According to DFT (r2SCAN), an As dangling bond (backed by one Al, one Ga and one In) with added OH near the interface of Al2O3 on As-terminated In0.5Ga0.5As(001) (0.8 Å into In0.5Ga0.5As from its As-terminated (001) underside, which forms interface 2 with Al2O3) (remark: one site in one model; one charge is only metastable; a lower structure may be missing; the passivant also bonds to other atoms; the passivant doesn't stay bonded at the defect; the defect moves or rebonds away from this site; a nearby site is lower; a lower state of another sort isn't counted; the same calculation in HSE06 missed its lab check) has a Fermi level position above the In0.5Ga0.5As VBM where the stable charge state changes between 0 and -1 of -0.15 eV.